DFT-PBEsol predicts that cubic ZrO2 has a relative energy vs. the P42/nmc polymorph of 20.77 meV per atom.